Rb3ScAl2Sb3H3 in R3 by r2SCAN0 → mean atomic volume 28 Å³ per atom